Simulation summary

| crystal | space group | system | method | remark | ¹⁴N Fermi contact hyperfine constant [MHz] | ¹⁴N anisotropic hyperfine constant b (A∥ = a + 2b) [MHz] | ¹⁴N quadrupole coupling constant e²qQ/h [MHz] | ∫(ρ↑ − ρ↓) dV over the atom's Voronoi cell [electrons] |
|---|---|---|---|---|---|---|---|---|
| monoclinic HfO2 | P21/c | Al on Hf's site next to N on O's site, charge -1, spin 1/2, on the O site with 3 Hf at a mean 2.08 Å, about C1 symmetry, nucleus: N with 1 Al at 1.99 Å and 2 Hf at 2.17 to 2.20 Å, part of the defect and with the most spin | PBEsol on HSE06 geometries | this charge is never the stable one | 16.4 | 34.5 | 5.87 | 0.810 |